We ran r²SCAN on TaVB4 (tantalum vanadium boride) in P6/mmm and found that its density of states at the Fermi energy is 0.36 per eV per atom.

When AgPtF6 (silver platinum fluoride) in C2/m is calculated with HSE, the calculated energy gap is 1.53 eV.

We ran r2SCAN+U on CoEuTeO6 in P-31c and found that its occupation n_5s per Te atom is 0.7, its normalized first moment of the occupied Te 5s projected density of states about the VBM is -9.46 eV, its occupation n_5p per Te atom is 1.2, its normalized first moment of the occupied Te 5p projected density of states about the VBM is -5.63 eV, its occupation n_2p per O atom is 4.9 and its normalized first moment of the occupied O 2p projected density of states about the VBM is -2.83 eV.

We ran r²SCAN on Ni3Pd13 in Amm2 and found that its μ0M is 0.37 T and its DOS spin polarization at EF is -57 %.

When BePbSiO4 in Cm is calculated with r2SCAN shifted to the HSE06 gap, the threshold energy for direct absorption of 1 per micrometer is 5.51 eV, the calculated excess of the optical onset over the energy gap is 0.22 eV, the threshold energy for direct absorption of 10 per micrometer is 5.72 eV, the α at 589 nm (direct transitions only) is 0.00 per μm and the maximum theoretical PV efficiency for a 0.5-micrometer-thick absorber (direct absorption only) is 0.0 %.

When TiTa2Ir3 in Cmmm is calculated with r²SCAN, the total DOS at the Fermi energy calculated with SOC is 0.64 per eV per atom and the E_coh with spin-orbit coupling is 7.21 eV atom⁻¹.

We ran r2SCAN+U on Cs6Ni5F16 (cesium nickel fluoride) in Cmce and found that its calculated minimum direct band gap is 5.05 eV.

When the Ca-Ag-In compound Ca4Ag3In in Pmm2 is calculated with r²SCAN, the lightness (L*) is 86, the a* is -2, the yellowness (b*) is 5 and the C*ab is 6.

We ran r²SCAN on Cd2ScNbO6 in P21/c and found that its E_hull is 5 meV/atom, its cohesive energy is 5.48 eV atom⁻¹ and its crystal density is 6.37 g/cm3.

When Ca2Pt4InGe3 (calcium platinum indium germanide) in P-4m2 is calculated with r²SCAN, the magnitude of CQ(In) is 154 MHz and the highest ν_NQR(In) is 25.6 MHz.

We ran HSE on Rb2Ni2ZrSe4 (rubidium nickel zirconium selenide) in P-1 and found that its calculated energy gap is 0.50 eV.

When the Mg-Au-In compound MgAuIn in P-62m is calculated with r²SCAN, the mean Bader charge on magnesium atoms is 1.58 e, the mean Bader charge on gold atoms is -1.77 e and the mean Bader charge on indium atoms is 0.20 e.